compound; symmetry; system; functional; remark; formation energy [eV]
Mo3N5TaW; P3m1, #156; neutral Ta antisite on the W site, 40-atom supercell, referenced to the pure elements; r²SCAN+rVV10; -; -2.34
HfZr2S4Se2; P-3m1; neutral Se vacancy, 63-atom cell, from the pure elements; r²SCAN+D3(BJ); -; 3.31
MgPd12Sc3; P4/mmm, #123; neutral Pd vacancy defect (site 2 of 5), 32-atom supercell, referenced to the pure elements; DFT-r2SCAN; -; 1.52
Al2GaInN4; P-42c, #112; neutral Ga vacancy defect, 32-atom supercell, referenced to the pure elements; vdW-DF-cx; doubtful: it includes the strain energy of another functional's geometry; 7.38
In2SbTi5; I4/mmm, #139; neutral Sb vacancy defect, 32-atom supercell, referenced to the pure elements; PET-OMat-S (machine-learned potential); -; 4.26
In5Rh2Zn; P4_2/m, #84; neutral In antisite on the Zn site, 32-atom supercell, referenced to the pure elements; DFT-r2SCAN; -; 0.04
CuIrSc2; P4/mmm, #123; neutral Ir antisite on the Cu site, 32-atom supercell, referenced to the pure elements; SOGGA; doubtful: it includes the strain energy of another functional's geometry; -1.45
Sn3Ge3Se2Te4; P1; neutral Se interstitial, 24-atom cell, from the pure elements; DFT-HSE06; doubtful: it includes the strain energy of another functional's geometry; 1.77
CsSe3V; C222_1, #20; neutral Cs vacancy defect, 40-atom supercell, referenced to the pure elements; r²SCAN+D3(BJ); doubtful: it includes the strain energy of another functional's geometry; 3.90
Y3Pd2; P4/mbm; neutral Y interstitial, 30-atom cell, Pd-rich; MS-B86bl; doubtful: it includes the strain energy of another functional's geometry; 4.00
BiMg4Sn3Sr2; P-4m2, #115; neutral Mg antisite on the Sn site (5-fold site), 30-atom supercell, referenced to the pure elements; DFT-PBEsol; -; 2.09
CaPd6Y; P-6m2, #187; neutral Pd vacancy defect (site 2 of 2), 24-atom supercell, referenced to the pure elements; DFT-r2SCAN; -; 1.09
M-carbon (C); C2/m; neutral Li interstitial, 32-atom cell, from the pure elements; DFT-r2SCAN; doubtful: it includes the strain energy of another functional's geometry; 4.74
Au5Hf; C2/m, #12; neutral Au vacancy defect (site 3 of 3), 36-atom host supercell, Au-rich regime; DFT-HSE06; doubtful: it includes the strain energy of another functional's geometry; 1.14
Ca5Mg; P4/mmm, #123; neutral Mg vacancy defect, 24-atom host supercell, Ca-rich regime; SevenNet-0 (machine-learned potential); -; 0.25
C4NO3Ti8; R-3m, #166; neutral O vacancy defect, 32-atom supercell, referenced to the pure elements; r²SCAN+D3(BJ); doubtful: it includes the strain energy of another functional's geometry; 5.14
Li3MgAl4; P-4m2; neutral Mg vacancy, 32-atom cell, from the pure elements; DFT-PBEsol; doubtful: it relaxed to a cell whose proportions differ from the given one's by over 8%; 0.13
AlIn5; Cmmm, #65; neutral In vacancy defect (site 2 of 3), 36-atom host supercell, In-rich regime; DFT-PBEsol; doubtful; 0.38
AuIn4Pd15; P4/mmm, #123; neutral In vacancy defect (site 1 of 2), 40-atom supercell, referenced to the pure elements; SG4; doubtful: it includes the strain energy of another functional's geometry; 3.89
Al4CN2O; I-42m, #121; neutral O vacancy defect, 40-atom supercell, referenced to the pure elements; r²SCAN+D3(BJ); -; 7.03
Au4ScZn3; P4/mmm, #123; neutral Zn vacancy defect (site 3 of 3), 32-atom supercell, referenced to the pure elements; DFT-HSE06; doubtful: it includes the strain energy of another functional's geometry; 0.74
HfPd5In4; P4/mmm; neutral In vacancy (next to 6 In and 8 Pd), 40-atom cell, from the pure elements; DFT-r2SCAN; -; 1.58
Cd3Hg4MgTe8; Pmm2, #25; neutral F in an interstitial position, 32-atom supercell, referenced to the pure elements; r²SCAN+D3(BJ)-ATM; -; -1.93
FeMo3V4; P4/mmm, #123; neutral Fe antisite on the Mo site (8-fold site), 32-atom supercell, referenced to the pure elements; DFT-PBEsol; -; 0.01